Simulation summary

formula & case & method & remark & I 3d5/2 binding energy shift relative to I bonded to Si in gas-phase SiH2I2 (work function of the adsorbate-free surface added) [eV] \\
\hline
bare cubic TaN(100), distorted & I atom (bonded to Si, and to Ta of the surface; one of 2 alike) of intact adsorbed SiH2I2, coverage 0.65 per nm² & PBEsol ΔSCF on r2SCAN+rVV10 geometries & not checked against measurements; the thin slab distorts; the surface is metastable, as it has a lower form; the slab is probably too thin, so it may be 0.4 eV off; at best metastable, as a reacted form is lower & -2.84 \\